Relaxed structures from a DFT study of a Si vacancy near the interface of Si2N2O on Si(001)

They can include metastable forms and reference structures, such as a clean host or a free molecule. Learned potentials proposed many of the starting structures, and made any amorphous part.

A periodic cell (H16N100O50Si321, charge +2), relaxed in HSE06:
487
Lattice="11.5491 11.5491 0 -11.5491 11.5491 0 -0.0578 0.2343 28.0609" pbc="T T T"
O -4.21 7.494 0.097
O 7.337 7.488 0.099
N -0.227 0.234 0.172
N -0.229 11.779 0.169
N -8.049 14.878 0.377
N 3.5 14.874 0.377
Si -2.048 3.916 0.726
Si -5.015 11.505 0.679
Si 6.543 11.506 0.68
Si -2.05 15.469 0.724
Si -5.67 7.637 0.859
Si 5.878 7.636 0.862
Si 1.356 7.764 0.906
Si -10.176 11.887 0.899
Si 1.372 11.885 0.891
Si 5.093 15.243 0.949
Si 1.356 19.316 0.906
Si -1.08 7.812 1.012
Si -1.853 11.659 0.978
Si 9.701 11.66 0.984
Si -6.457 15.246 0.951
Si -1.081 19.363 1.015
Si 2.074 4.024 1.142
Si 2.075 15.573 1.14
Si -9.663 9.812 2.042
Si 1.889 9.809 2.038
Si -1.932 5.874 2.094
Si -5.597 9.655 2.096
Si 5.956 9.654 2.098
Si -5.754 13.368 2.147
Si 5.815 13.365 2.143
Si -1.934 17.423 2.095
Si 5.576 5.72 2.201
Si 5.58 17.268 2.195
Si -2.021 2.073 2.262
Si -1.8 9.687 2.255
Si -2.027 13.617 2.253
Si -1.797 21.239 2.261
Si 1.662 2.096 2.421
Si 1.914 5.985 2.369
Si 1.666 13.638 2.411
Si 1.914 17.533 2.366
Si -7.661 9.773 3.377
Si 3.887 9.761 3.379
Si -3.912 5.82 3.454
Si -7.772 13.494 3.525
Si 3.792 13.47 3.494
Si -3.915 17.372 3.455
Si -0.081 5.781 3.604
Si -3.772 9.624 3.568
Si 7.778 9.63 3.573
Si 0.087 9.752 3.613
Si -3.924 13.552 3.602
Si 7.635 13.558 3.616
Si -0.081 17.334 3.603
Si 0.087 21.308 3.623
Si 3.812 5.94 3.701
Si -0.195 13.604 3.742
Si 3.817 17.491 3.691
Si -0.192 2.058 3.76
Si 3.79 3.923 4.923
Si -3.871 3.963 4.925
Si -3.884 7.711 4.912
Si -0.027 7.774 4.914
Si -7.698 7.912 4.913
Si 3.854 7.904 4.926
Si -7.736 11.606 4.895
Si -3.866 11.584 4.911
Si 3.828 11.592 4.89
Si 7.699 11.592 4.918
Si 3.825 15.438 4.864
Si -3.89 15.498 4.905
Si -3.874 19.264 4.917
Si -0.025 19.324 4.92
Si -0.042 0.087 5.021
Si -0.041 11.629 5.004
Si -0.08 3.968 5.07
Si -0.08 15.504 5.053
Si 5.733 15.491 6.245
Si -1.955 7.744 6.287
Si -5.796 7.809 6.297
Si 1.901 7.783 6.278
Si 5.759 7.809 6.303
Si -9.634 11.64 6.308
Si -5.804 11.619 6.259
Si -1.969 11.626 6.324
Si 5.755 11.62 6.257
Si 9.576 11.609 6.344
Si 1.91 11.653 6.292
Si -5.82 15.494 6.256
Si -2.016 15.503 6.338
Si 1.923 15.461 6.267
Si -1.953 19.312 6.301
Si 1.913 19.351 6.274
Si -1.992 3.965 6.376
Si 1.874 3.96 6.356
Si 5.72 5.848 7.636
Si 1.93 9.69 7.648
Si -5.798 13.566 7.612
Si 5.761 13.567 7.607
Si 1.924 17.39 7.612
Si 5.703 17.393 7.624
Si 1.911 2.02 7.67
Si -1.978 5.888 7.747
Si 1.841 5.922 7.749
Si -9.661 9.714 7.662
Si -5.805 9.729 7.659
Si -2.034 9.666 7.665
Si 5.768 9.732 7.66
Si 9.575 9.687 7.692
Si -1.98 13.56 7.668
Si 1.927 13.565 7.654
Si 9.579 13.56 7.68
Si -1.976 17.403 7.694
Si -0.045 9.964 8.844
Si -0.025 2.039 9.007
Si -3.943 5.823 9.015
Si 3.81 5.807 9.022
Si -7.729 9.723 9.021
Si 3.844 9.748 9.027
Si -7.707 13.576 8.999
Si -3.903 13.563 9.014
Si -0.022 13.584 8.973
Si 3.851 13.59 8.991
Si 7.651 13.558 9.018
Si -3.915 17.384 9.03
Si -0.002 17.361 8.98
Si 3.806 17.372 9.012
Si -0.025 21.261 9.028
Si -3.92 9.729 9.064
Si 7.655 9.728 9.059
Si -0.113 5.961 9.209
Si -3.865 7.749 10.33
Si 3.841 7.763 10.291
Si 0.008 19.283 10.321
Si 3.841 19.308 10.323
Si -0.02 0.12 10.375
Si -0.028 3.933 10.448
Si 7.64 7.766 10.354
Si -7.715 11.679 10.37
Si -3.899 11.676 10.406
Si -0.022 11.695 10.406
Si 3.853 11.7 10.367
Si 7.662 11.671 10.412
Si 7.652 15.449 10.417
Si -7.734 15.45 10.43
Si -3.891 15.454 10.415
Si -0.01 15.464 10.407
Si 3.813 15.463 10.418
Si -1.788 7.631 11.454
Si -1.936 19.27 11.641
Si -5.802 7.72 11.702
Si 5.725 7.728 11.737
Si -1.953 11.645 11.731
Si 9.613 11.649 11.734
Si -9.637 11.713 11.726
Si 1.936 11.741 11.719
Si 1.929 19.308 11.694
Si -1.957 3.856 11.784
Si 1.895 3.879 11.823
Si 2.117 7.753 11.833
Si -5.825 11.678 11.775
Si 5.736 11.687 11.778
Si -5.814 15.424 11.796
Si -1.942 15.435 11.763
Si 5.728 15.429 11.792
Si 1.893 15.453 11.815
Si -1.845 9.579 12.835
Si 1.876 9.774 12.947
Si -1.917 21.196 12.948
Si -1.937 5.852 13.01
Si -9.634 9.739 12.952
Si -5.834 9.669 12.974
Si 5.701 9.686 12.987
Si 1.918 5.828 13.146
Si -5.798 17.356 13.118
Si -1.97 17.401 13.06
Si 1.926 17.423 13.114
Si 5.754 17.366 13.106
Si -1.892 13.525 13.181
Si 9.649 13.506 13.199
Si -9.66 13.531 13.276
Si -5.828 13.554 13.26
Si 1.887 13.559 13.271
Si 5.719 13.563 13.261
Si -3.832 9.489 14.139
Si 7.677 9.536 14.208
Si -7.761 9.686 14.331
Si 3.786 9.667 14.335
Si -0.012 9.812 14.283
Si 0.009 21.37 14.28
Si -3.854 5.782 14.432
Si -0.063 5.988 14.398
Si -0.051 17.54 14.39
Si 3.875 5.789 14.527
Si -3.814 13.474 14.524
Si 7.726 13.481 14.539
Si -3.866 17.318 14.472
Si 3.857 17.347 14.505
Si -0.034 2.031 14.699
Si -7.755 13.521 14.713
Si 3.789 13.531 14.708
Si -0.035 13.588 14.693
Si -3.849 11.325 15.543
Si 7.656 11.358 15.598
Si -3.932 7.739 15.709
Si 3.775 7.79 15.727
Si -0.018 7.989 15.672
Si -3.946 19.292 15.731
Si 3.777 19.347 15.716
Si -0.02 19.545 15.668
Si -3.726 3.9 15.885
Si 0.001 4.182 15.854
Si -7.736 11.423 15.906
Si 3.783 11.43 15.901
Si -0.108 11.491 15.938
Si -3.73 15.428 15.9
Si 0.001 15.74 15.85
Si -0.104 23.033 15.945
Si 3.807 3.985 16.092
Si 3.81 15.55 16.082
Si -1.993 8.219 16.908
Si -5.673 10.667 16.867
Si 5.838 10.677 16.891
Si -1.992 19.771 16.911
Si -5.887 8.159 17.041
Si 1.853 7.858 17.093
Si 5.658 8.165 17.06
Si 1.855 19.41 17.086
Si -2.178 11.111 17.158
Si 9.37 11.115 17.168
Si -5.65 15.205 17.228
Si 5.9 15.217 17.223
Si -1.822 4.428 17.31
Si 1.8 4.637 17.332
Si -9.711 11.093 17.262
Si 1.828 11.093 17.264
Si -1.819 15.973 17.314
Si 1.802 16.19 17.327
N 1.686 6.298 18.027
N 1.906 9.437 17.98
N -2.445 9.586 18.036
N 9.104 9.587 18.043
O -2.271 12.542 17.99
O 9.291 12.546 18.003
N 1.688 17.849 18.024
N 1.911 20.987 17.979
N -5.46 13.73 18.25
N 6.094 13.739 18.245
H -1.501 3.347 18.261
H -1.49 14.895 18.267
O -6.21 7.246 18.403
O 5.323 7.243 18.412
O 1.497 3.487 18.478
Si -1.774 6.584 18.465
O 1.497 15.039 18.473
Si -1.777 18.134 18.466
N -9.601 12.201 18.6
N 1.94 12.201 18.601
N -5.244 16.225 18.62
N 6.31 16.232 18.617
Si -5.378 12.033 18.71
Si 6.155 12.044 18.724
N -3.284 7.162 19.078
N -3.287 18.709 19.085
Si 1.735 2.198 19.423
Si 5.501 5.963 19.421
Si 1.732 13.752 19.419
Si 5.504 17.517 19.416
Si -3.244 8.853 19.473
Si 8.304 8.853 19.476
Si -2.697 12.999 19.478
Si 8.851 13.001 19.485
Si -4.907 14.795 19.501
Si 6.646 14.801 19.499
N -0.525 7.039 19.641
N -6.681 11.2 19.571
N 4.861 11.209 19.597
N -0.525 18.592 19.639
Si 1.118 6.55 19.687
Si 1.661 9.447 19.69
Si -8.22 11.885 19.703
Si 3.32 11.887 19.712
Si 1.119 18.101 19.683
Si 1.667 20.998 19.688
H -3.651 6.681 19.894
O -4.727 9.39 19.918
O 6.819 9.393 19.919
N -4.048 12.021 19.866
N 7.494 12.028 19.869
H -3.648 18.23 19.904
N 4.109 5.122 19.994
O 0.085 9.645 20.026
N -8.172 13.591 19.964
N 3.374 13.596 19.958
N -3.303 14.557 19.952
N 8.248 14.561 19.956
N 4.111 16.676 19.989
O 0.091 21.198 20.031
N 2.11 7.902 20.337
N 2.112 19.451 20.335
O -1.419 12.714 20.429
O 10.125 12.712 20.44
N -9.008 10.62 20.605
N 2.529 10.621 20.607
Si -0.7 8.396 20.719
Si -6.031 10.011 20.74
Si 5.519 10.013 20.75
Si -7.429 14.954 20.662
Si 4.12 14.958 20.656
Si -0.698 19.948 20.719
N 1.346 5.303 20.78
O -5.282 6.473 20.819
O -5.838 14.656 20.836
O 5.71 14.658 20.831
N 1.346 16.854 20.776
O -5.284 18.019 20.822
N 0.81 2.483 20.932
N -2.317 8.796 20.933
N 0.811 14.035 20.929
N -2.315 20.347 20.935
Si 3.002 5.465 21.241
Si 3.003 17.018 21.237
N -6.816 8.59 21.423
N 4.732 8.59 21.428
Si -0.702 2.06 21.586
Si -4.058 11.886 21.585
Si 7.493 11.886 21.589
Si -0.702 13.61 21.581
Si -3.111 3.259 21.673
Si -3.111 14.807 21.668
O -1.501 3.487 21.775
Si 1.343 3.892 21.789
Si 3.083 8.128 21.803
O -1.502 15.036 21.769
Si 1.344 15.444 21.786
Si 3.083 19.678 21.801
N 3.06 3.872 21.875
N 3.061 15.424 21.871
N -5.531 11.144 21.977
N 6.025 11.14 21.988
H -3.85 4.434 22.114
Si -5.642 7.447 22.1
Si 5.907 7.446 22.103
H -3.85 15.983 22.108
O -0.035 8.18 22.186
O -0.035 19.729 22.186
Si -9.123 10.775 22.282
Si 2.424 10.774 22.284
N -2.845 10.976 22.337
N 8.707 10.977 22.339
N 3.068 6.579 22.508
Si -2.866 9.293 22.476
Si 8.685 9.294 22.478
N -3.507 13.316 22.474
N 8.043 13.317 22.479
N 3.069 18.129 22.506
N -4.381 8.473 22.733
N 7.169 8.473 22.733
O -7.936 11.721 22.74
O 3.615 11.72 22.731
O -10.467 11.434 22.832
O 1.082 11.431 22.837
N -8.962 9.252 22.981
N 2.587 9.251 22.984
N -0.796 1.417 23.207
Si -6.415 11.875 23.225
Si 5.133 11.874 23.227
N -0.797 12.966 23.201
N 0.798 4.258 23.433
Si -2.411 12.266 23.399
Si 9.139 12.266 23.403
N -6.385 13.585 23.392
N 5.164 13.584 23.391
H -5.511 14.089 23.415
H 6.04 14.086 23.416
N 0.798 15.808 23.431
N -6.167 6.391 23.466
N 5.381 6.391 23.469
H -4.765 8.811 23.614
H 6.782 8.817 23.611
Si -0.46 8.072 23.747
Si -0.46 19.62 23.747
Si 0.812 1.086 23.887
O -3.607 6.052 23.875
N -1.82 9.131 23.91
Si 0.811 12.638 23.885
O -3.608 17.599 23.875
N -1.819 20.679 23.913
Si 3.774 5.976 23.989
N -1.027 6.499 23.953
N -9.358 13.684 23.963
N 2.192 13.684 23.962
Si 3.774 17.526 23.987
N -1.027 18.048 23.953
Si -7.686 14.158 24.302
Si 3.864 14.159 24.301
N 3.486 4.32 24.441
Si -0.24 5.098 24.421
N 3.487 15.869 24.439
Si -0.24 16.647 24.42
Si -5.027 5.981 24.622
Si 2.184 9.352 24.64
Si -5.027 17.531 24.624
Si 2.184 20.9 24.637
Si 1.882 3.689 24.677
Si 1.883 15.239 24.675
Si -2.348 5.943 24.837
N 0.87 8.211 24.843
N -6.136 11.362 24.823
N 5.408 11.362 24.826
Si -2.348 17.491 24.838
N 0.871 19.759 24.842
H -9.792 10.687 24.931
H 1.758 10.688 24.934
N -3.021 11.582 24.904
N 8.528 11.579 24.907
N -1.679 4.357 25.03
N -1.678 15.905 25.029
H -6.348 10.424 25.134
H 5.196 10.424 25.138
Si -2.344 10.046 25.275
Si 9.207 10.044 25.279
O -5.014 16.045 25.268
O 6.538 16.045 25.266
N 3.202 6.796 25.403
O -10.99 12.261 25.448
O 0.556 12.263 25.445
N 3.203 18.345 25.402
O -8.112 9.304 25.742
O 3.436 9.303 25.745
O -5.119 7.141 25.767
O 6.431 7.143 25.768
N 0.686 5.516 25.861
Si 1.507 6.98 25.867
N 0.686 17.065 25.86
Si 1.508 18.529 25.867
N -7.428 13.632 25.972
N 4.123 13.633 25.972
O -3.465 9.202 26.11
O 8.087 9.201 26.116
Si -6.131 12.538 26.069
Si 5.419 12.539 26.07
N -4.685 13.516 26.146
N 6.867 13.515 26.145
O -2.647 6.691 26.249
O -2.647 18.238 26.25
N 1.633 3.238 26.344
O -1.143 10.497 26.284
N -1.758 13.295 26.336
N 9.794 13.295 26.334
N 1.634 14.787 26.342
O -1.141 22.047 26.287
Si -3.294 12.54 26.37
Si 8.259 12.539 26.371
Si -1.786 3.439 26.457
Si -0.578 12.03 26.54
Si 10.974 12.031 26.543
Si -1.787 14.988 26.457
Si -3.855 7.721 26.601
Si -4.673 15.178 26.618
Si 6.879 15.177 26.616
Si -3.854 19.269 26.604
Si 3.536 19.5 26.649
Si 3.536 7.949 26.65
Si 2.94 13.983 27.15
Si -8.609 13.984 27.152
Si 0.799 4.419 27.256
Si 0.799 15.967 27.254
N -3.174 3.885 27.381
N 1.974 7.665 27.391
N -3.174 15.435 27.38
N 1.975 19.215 27.39
O -6.105 11.688 27.469
O 5.448 11.692 27.473
O -5.751 15.765 27.627
O 5.797 15.761 27.623
N -0.759 3.994 27.705
O -6.857 8.021 27.74
O 4.691 8.02 27.743
H -1.547 8.179 27.664
N -0.759 15.542 27.705
H -1.551 19.73 27.668
O -9.147 12.571 27.807
O 2.401 12.567 27.799
N -3.416 11.854 28.013
N 8.139 11.855 28.014

A periodic cell (H16N100O50Si321, charge +1, net moment 1 μB), relaxed in HSE06:
487
Lattice="11.5491 11.5491 0 -11.5491 11.5491 0 -0.0578 0.2343 28.0609" pbc="T T T"
O -4.205 7.496 0.096
O 7.341 7.492 0.096
N -0.219 0.238 0.173
N -0.216 11.78 0.169
N -8.042 14.884 0.374
N 3.514 14.878 0.38
Si -2.039 3.921 0.736
Si -5.003 11.505 0.681
Si 6.555 11.519 0.691
Si -2.04 15.469 0.729
Si -5.661 7.638 0.867
Si 5.883 7.644 0.862
Si 1.363 7.768 0.911
Si -10.168 11.892 0.905
Si 1.386 11.886 0.896
Si -6.449 15.252 0.948
Si 1.366 19.319 0.91
Si -1.072 7.814 1.02
Si -1.84 11.659 0.983
Si 9.71 11.664 0.989
Si 5.107 15.249 0.956
Si -1.071 19.365 1.018
Si 2.083 4.028 1.146
Si 2.086 15.575 1.146
Si -9.651 9.815 2.046
Si 1.899 9.811 2.045
Si -1.918 5.877 2.108
Si -5.579 9.654 2.107
Si 5.964 9.662 2.099
Si -5.74 13.37 2.136
Si -1.923 17.426 2.097
Si 5.584 5.726 2.199
Si 5.842 13.385 2.16
Si 5.599 17.271 2.208
Si -2.009 2.077 2.27
Si -1.786 9.69 2.265
Si -2.012 13.618 2.255
Si -1.785 21.243 2.263
Si 1.67 2.101 2.426
Si 1.923 5.988 2.374
Si 1.682 13.64 2.418
Si 1.926 17.537 2.37
Si -7.646 9.774 3.382
Si 3.9 9.771 3.384
Si -3.892 5.827 3.478
Si -7.754 13.491 3.513
Si 3.815 13.48 3.5
Si -3.905 17.378 3.453
Si -0.067 5.792 3.62
Si -3.753 9.624 3.585
Si 7.789 9.64 3.573
Si 0.099 9.756 3.627
Si -3.914 13.551 3.594
Si 7.661 13.583 3.644
Si -0.069 17.337 3.606
Si 0.098 21.313 3.626
Si 3.825 5.947 3.702
Si -0.181 13.601 3.748
Si 3.83 17.495 3.697
Si -0.184 2.068 3.77
Si 3.818 3.915 4.904
Si -3.846 7.712 4.943
Si -0.006 7.78 4.937
Si -7.678 7.913 4.921
Si 3.866 7.913 4.927
Si -7.725 11.609 4.894
Si -3.849 11.594 4.913
Si 3.831 11.605 4.894
Si 7.707 11.601 4.924
Si 3.847 15.447 4.875
Si -3.871 15.498 4.894
Si -3.861 19.273 4.913
Si -0.011 19.329 4.922
Si -0.034 0.093 5.024
Si -3.823 3.99 4.975
Si -0.033 11.635 5.018
Si -0.064 3.976 5.085
Si -0.064 15.507 5.052
Si -5.797 15.491 6.243
Si 1.912 3.939 6.331
Si -5.773 7.813 6.306
Si -1.92 7.77 6.34
Si 1.927 7.802 6.296
Si 5.775 7.814 6.298
Si -9.624 11.639 6.306
Si -5.792 11.623 6.254
Si -1.968 11.62 6.335
Si 1.924 11.635 6.302
Si 5.759 11.621 6.26
Si 9.584 11.624 6.348
Si -2.002 15.506 6.334
Si 1.938 15.457 6.271
Si 5.758 15.5 6.263
Si -1.941 19.322 6.3
Si 1.928 19.351 6.276
Si -1.937 4.031 6.455
Si -5.792 5.854 7.646
Si -5.789 13.568 7.608
Si 5.764 13.567 7.616
Si -5.781 17.392 7.619
Si 1.951 17.389 7.61
Si -1.956 2.028 7.689
Si 1.923 2.015 7.668
Si 1.938 5.886 7.698
Si -9.657 9.714 7.661
Si -5.796 9.737 7.662
Si -1.975 9.702 7.695
Si 1.889 9.712 7.67
Si 5.76 9.732 7.664
Si 9.575 9.698 7.692
Si -1.969 13.566 7.661
Si 1.925 13.56 7.652
Si -1.951 17.409 7.687
Si -1.828 5.966 7.873
Si -0.012 2.038 9.012
Si -3.87 5.837 9.044
Si 3.874 5.802 8.998
Si -7.726 9.721 9.021
Si 3.822 9.714 9.015
Si -3.9 9.754 9.048
Si -0.033 9.762 9.013
Si -7.698 13.574 8.998
Si -3.894 13.572 9.006
Si -0.021 13.588 8.982
Si 3.847 13.572 8.994
Si 7.658 13.562 9.02
Si -3.886 17.39 9.024
Si 0.02 17.37 8.978
Si 3.834 17.364 9.013
Si -0.024 21.265 9.027
Si 7.651 9.73 9.055
Si 0.176 6.021 9.321
Si 3.775 7.733 10.294
Si -3.965 7.787 10.33
Si -0.021 11.683 10.348
Si -0.014 19.287 10.318
Si 3.798 19.302 10.32
Si -0.021 0.119 10.375
Si 0.023 3.929 10.445
Si 7.611 7.769 10.351
Si -7.72 11.676 10.368
Si -3.906 11.689 10.404
Si 3.828 11.67 10.361
Si 7.654 11.672 10.412
Si -7.729 15.448 10.422
Si -3.887 15.46 10.411
Si -0.006 15.472 10.393
Si 3.814 15.451 10.415
Si 7.66 15.453 10.425
Si 1.706 7.565 11.421
Si -1.96 19.28 11.631
Si -5.876 7.72 11.721
Si 5.672 7.719 11.701
Si -9.64 11.698 11.728
Si -1.944 11.704 11.699
Si 1.896 11.678 11.707
Si 9.607 11.656 11.73
Si 1.897 19.294 11.696
Si 1.91 3.841 11.844
Si -1.936 3.874 11.763
Si -2.189 7.76 11.819
Si -5.831 11.686 11.772
Si 5.716 11.671 11.768
Si -5.813 15.427 11.789
Si 1.889 15.429 11.808
Si 5.726 15.421 11.791
Si -1.937 15.456 11.755
Si 1.805 9.603 12.776
Si -1.875 9.73 12.941
Si -1.94 21.202 12.945
Si -5.872 9.679 12.973
Si 5.667 9.664 12.973
Si 1.895 21.274 12.951
Si -1.974 5.816 13.088
Si 1.891 5.85 13.058
Si -5.816 17.363 13.105
Si -1.984 17.414 13.055
Si 1.91 17.402 13.11
Si 5.731 17.353 13.113
Si 1.88 13.516 13.249
Si 9.651 13.521 13.19
Si -1.894 13.55 13.176
Si -9.654 13.504 13.285
Si 5.71 13.548 13.253
Si -5.834 13.559 13.257
Si -3.903 9.491 14.18
Si 7.645 9.529 14.195
Si 3.69 9.62 14.24
Si -7.788 9.684 14.338
Si 0.032 9.806 14.273
Si -0.012 21.366 14.277
Si -0.046 5.982 14.389
Si -0.065 17.537 14.386
Si -3.901 5.751 14.476
Si 3.827 5.797 14.475
Si -3.819 13.483 14.517
Si 7.72 13.471 14.527
Si -3.885 17.321 14.458
Si 3.836 17.334 14.509
Si -0.036 2.026 14.697
Si -7.756 13.517 14.718
Si 3.773 13.51 14.693
Si -0.034 13.585 14.684
Si -3.869 11.345 15.565
Si 7.644 11.347 15.588
Si -3.945 7.724 15.73
Si 3.757 7.786 15.697
Si -0.024 7.986 15.664
Si -3.957 19.29 15.724
Si 3.768 19.339 15.716
Si -0.029 19.54 15.666
Si -0.002 4.179 15.849
Si 3.749 11.383 15.837
Si -0.005 15.735 15.845
Si -3.743 3.867 15.905
Si -7.747 11.422 15.911
Si -0.101 11.487 15.928
Si -3.74 15.435 15.893
Si -0.115 23.029 15.943
Si 3.795 3.999 16.066
Si 3.793 15.529 16.076
Si -1.993 8.214 16.906
Si -5.694 10.663 16.877
Si 5.809 10.672 16.864
Si -2.003 19.765 16.906
Si -5.9 8.155 17.049
Si 5.639 8.161 17.038
Si 1.85 7.854 17.083
Si 1.845 19.406 17.085
Si -2.174 11.105 17.151
Si 9.357 11.107 17.16
Si -5.662 15.211 17.216
Si 5.879 15.201 17.226
Si -1.825 4.419 17.308
Si 1.798 4.634 17.325
Si -9.722 11.091 17.263
Si 1.828 11.088 17.254
Si -1.826 15.971 17.308
Si 1.793 16.184 17.324
N 1.682 6.295 18.024
N 1.904 9.433 17.977
N -2.446 9.582 18.033
N 9.094 9.582 18.042
O -2.263 12.536 17.988
O 9.278 12.541 17.995
N 1.683 17.843 18.024
N 1.905 20.984 17.98
N -5.466 13.732 18.243
H -1.495 3.344 18.265
N 6.075 13.727 18.252
H -1.503 14.893 18.262
O -6.222 7.242 18.41
O 5.31 7.243 18.399
O 1.498 3.486 18.476
Si -1.778 6.577 18.463
O 1.491 15.036 18.475
Si -1.782 18.131 18.463
N -9.608 12.197 18.602
N 1.947 12.198 18.592
N -5.252 16.227 18.612
N 6.296 16.222 18.616
Si -5.385 12.038 18.71
Si 6.143 12.03 18.713
N -3.287 7.159 19.078
N -3.29 18.702 19.089
Si 1.732 2.197 19.42
Si 5.493 5.966 19.41
Si 1.731 13.746 19.416
Si 5.497 17.509 19.418
Si 8.299 8.847 19.474
Si -3.245 8.851 19.47
Si -2.698 12.998 19.472
Si 8.843 12.994 19.478
Si -4.911 14.798 19.491
Si 6.635 14.792 19.498
N -0.529 7.035 19.639
N -6.684 11.2 19.574
N 4.856 11.2 19.597
N -0.528 18.59 19.637
Si 1.116 6.546 19.682
Si 1.66 9.444 19.685
Si -8.226 11.882 19.703
Si 3.317 11.882 19.709
Si 1.115 18.097 19.682
Si 1.663 20.994 19.687
H -3.655 6.68 19.893
O -4.728 9.389 19.918
O 6.816 9.387 19.924
N -4.051 12.022 19.862
N 7.487 12.018 19.862
N -3.307 14.556 19.946
H -3.648 18.223 19.908
N 4.104 5.122 19.99
O 0.083 9.641 20.024
N -8.175 13.589 19.962
N 3.37 13.59 19.963
N 8.239 14.554 19.95
N 4.104 16.671 19.993
O 0.089 21.196 20.032
N 2.107 7.899 20.336
N 2.11 19.448 20.336
O -1.424 12.713 20.428
O 10.12 12.711 20.432
N -9.01 10.616 20.606
N 2.524 10.62 20.606
Si -0.702 8.392 20.717
Si -6.032 10.01 20.74
Si -7.431 14.954 20.657
Si 4.114 14.953 20.66
Si -0.701 19.945 20.718
N 1.342 5.302 20.78
O -5.286 6.467 20.819
O 6.256 6.472 20.814
Si 5.515 10.009 20.75
O -5.84 14.657 20.829
O 5.705 14.655 20.835
N 1.341 16.853 20.78
N 0.807 2.481 20.93
N -2.317 8.796 20.931
N 0.808 14.031 20.928
N -2.318 20.344 20.934
Si 2.999 5.464 21.24
Si 2.998 17.015 21.241
N -6.816 8.588 21.423
N 4.728 8.589 21.431
Si -0.706 2.057 21.58
Si -4.058 11.886 21.581
Si 7.489 11.881 21.584
Si -0.705 13.609 21.579
Si -3.115 3.255 21.665
Si -3.114 14.806 21.661
O -1.506 3.484 21.767
Si 1.341 3.89 21.788
Si 3.078 8.126 21.802
O -1.505 15.036 21.764
Si 1.34 15.44 21.787
Si 3.083 19.676 21.8
N 3.059 3.87 21.873
N 3.056 15.421 21.874
N -5.53 11.144 21.976
N 6.021 11.137 21.989
H -3.853 4.43 22.108
Si -5.642 7.445 22.099
Si 5.905 7.444 22.099
H -3.852 15.982 22.102
O -0.038 8.177 22.184
O -0.036 19.729 22.185
Si -9.122 10.772 22.283
Si 2.422 10.772 22.283
N -2.845 10.977 22.336
N 8.704 10.974 22.338
N 3.068 6.576 22.508
Si -2.865 9.293 22.474
Si 8.684 9.291 22.477
N -3.508 13.316 22.471
N 8.04 13.313 22.472
N 3.07 18.128 22.507
N -4.379 8.47 22.73
N 7.169 8.468 22.732
O -7.935 11.717 22.74
O 3.614 11.711 22.74
O -10.466 11.431 22.834
O 1.081 11.435 22.835
N -8.96 9.249 22.983
N 2.579 9.248 22.982
N -0.798 1.415 23.201
Si -6.414 11.875 23.224
Si 5.134 11.872 23.231
N -0.798 12.967 23.2
N 0.797 4.255 23.433
Si -2.412 12.267 23.399
Si 9.137 12.264 23.4
N -6.387 13.586 23.388
N 5.162 13.583 23.389
H -5.514 14.092 23.415
H 6.039 14.083 23.412
N 0.798 15.805 23.434
N -6.165 6.391 23.467
N 5.384 6.387 23.466
H -4.756 8.798 23.619
H 6.784 8.803 23.615
Si -0.459 8.07 23.746
Si -0.457 19.622 23.748
Si 0.811 1.086 23.885
O -3.604 6.052 23.873
N -1.818 9.132 23.909
Si 0.812 12.64 23.884
O -3.603 17.599 23.872
N -1.817 20.68 23.912
Si 3.776 5.974 23.989
N -1.025 6.497 23.953
N -9.358 13.683 23.963
N 2.194 13.685 23.964
Si 3.777 17.526 23.989
N -1.022 18.049 23.955
Si -7.686 14.157 24.303
Si 3.866 14.16 24.303
N 3.487 4.319 24.441
Si -0.238 5.097 24.423
N 3.49 15.87 24.438
Si -0.236 16.648 24.423
Si -5.023 5.985 24.623
Si 2.182 9.35 24.639
Si -5.022 17.53 24.621
Si 2.191 20.9 24.641
Si 1.882 3.689 24.679
Si 1.885 15.24 24.678
Si -2.346 5.942 24.838
N 0.871 8.207 24.843
N -6.13 11.365 24.821
N 5.414 11.367 24.832
Si -2.344 17.491 24.837
N 0.875 19.761 24.844
H -9.781 10.688 24.934
H 1.751 10.685 24.931
N -3.018 11.585 24.904
N 8.532 11.584 24.907
N -1.677 4.358 25.033
N -1.675 15.907 25.03
H -6.328 10.425 25.132
H 5.199 10.43 25.145
Si -2.339 10.049 25.275
Si 9.21 10.048 25.279
O -5.005 16.045 25.265
O 6.545 16.05 25.271
N 3.207 6.798 25.402
O -10.989 12.259 25.444
O 0.56 12.266 25.444
N 3.208 18.347 25.403
O -8.105 9.303 25.745
O 3.435 9.305 25.741
O -5.115 7.149 25.764
O 6.437 7.144 25.762
N 0.693 5.513 25.859
Si 1.511 6.979 25.869
N 0.694 17.064 25.859
Si 1.514 18.53 25.869
N -7.424 13.63 25.973
N 4.13 13.638 25.972
O -3.46 9.205 26.108
O 8.09 9.204 26.112
Si -6.124 12.538 26.072
Si 5.428 12.546 26.076
N -4.679 13.518 26.148
N 6.875 13.522 26.145
O -2.646 6.692 26.247
O -2.643 18.241 26.248
N 1.637 3.236 26.345
O -1.137 10.5 26.282
N -1.75 13.297 26.336
N 9.802 13.299 26.334
N 1.643 14.789 26.346
O -1.138 22.049 26.287
Si -3.286 12.542 26.374
Si 8.266 12.544 26.374
Si -1.781 3.442 26.464
Si -0.57 12.032 26.543
Si 10.979 12.033 26.545
Si -1.781 14.99 26.46
Si -3.851 7.725 26.602
Si -4.665 15.181 26.619
Si 6.886 15.183 26.622
Si -3.85 19.271 26.603
Si 3.538 7.952 26.651
Si 3.543 19.498 26.654
Si -8.603 13.987 27.155
Si 2.95 13.987 27.156
Si 0.806 4.419 27.26
Si 0.808 15.969 27.259
N -3.167 3.888 27.389
N 1.979 7.665 27.392
N -3.168 15.437 27.382
N 1.981 19.216 27.391
O -6.092 11.682 27.468
O 5.457 11.71 27.483
O -5.747 15.773 27.619
O 5.803 15.771 27.624
N -0.753 3.998 27.708
O -6.851 8.014 27.747
O 4.698 8.028 27.737
H -1.542 8.176 27.671
N -0.752 15.546 27.704
H -1.542 19.731 27.67
O -9.139 12.574 27.811
O 2.412 12.57 27.8
N -3.405 11.853 28.013
N 8.149 11.861 28.016
